Calculated properties

Task: estimate the optB88-vdW result for Na2LaYTe2S2 [P2/m] (remark: doubtful: it includes the strain energy of another functional's geometry).
Answer: enthalpy of mixing ΔH_mix from the P2/m end members Na2LaYS4 and Na2LaYTe4 76.59 meV/atom

Task: estimate the optB88-vdW result for Na2LaYTeS3 [Pm] (remark: doubtful: it includes the strain energy of another functional's geometry).
Answer: enthalpy of mixing ΔH_mix from the P2/m end members Na2LaYS4 and Na2LaYTe4 39.78 meV/atom